First-principles data

PbCaTi2O6 (Pmm2, no. 25), neutral oxygen vacancy defect (site 4 of 4), 30-atom cell by DFT (PBEsol) (remark: doubtful) → net spin magnetisation per cell 0.256 μB, largest local spin magnetic moment μ_spin 0.050 μB
alpha-GeTe (R3m), neutral Te vacancy, 32-atom cell by DFT (PBE) → mean outward relaxation of the nearest neighbours around the defect -0.338 angstrom, maximum host-atom displacement 0.405 angstrom